| compound | case | functional | remark | molecular ΔE_ads (negative for binding) [eV] |
|---|---|---|---|---|
| pristine Cu(111) | tricarbonyl(1,3-cyclohexadiene)ruthenium adsorbed on a full inhibitor layer of acetic acid (bound by AcOH → C2H3O2* + ½ H2; 6.7 per nm²), 1.48 nm² supercell | r²SCAN+rVV10 | not checked against measurements | -0.41 |
| amorphous HfO₂ surface bearing 6.7 OH groups per nm² | diethylzinc adsorbed on a full inhibitor layer of (dimethylamino)trimethylsilane (bound by SiMe3(NMe2) + H* → SiC3H9* + C2H7N; 2.5 per nm²), 1.19 nm² supercell | r²SCAN+rVV10 | not checked against measurements; one patch of a glass that a learned potential made | -0.65 |
| amorphous SiO₂ surface bearing 4.1 OH groups per nm² | H2 adsorbed on a full inhibitor layer of octylphosphonic acid (bound by OctPO3H2 + OH* → PC8H18O3* + H2O; 4.1 per nm²), 1.45 nm² supercell | rev-vdW-DF2//r²SCAN+rVV10 | r2SCAN+rVV10 missed its lab check on layers' densities and losses; one patch of a glass that a learned potential made; the reference surface relaxed to a lower form; the slab has a lower form | -0.05 |
| bare WC(0001), ending in W | tetrakis(ethylmethylamido)hafnium adsorbed, 0.88 nm² cell | r²SCAN+rVV10 | not checked against measurements; a lower, reacted state exists; crowded by its periodic images | -3.94 |